DFT results

[PET-OMat-S (machine-learned potential)] Cu3Al5 in C2/m: heat of formation = -0.12 eV atom⁻¹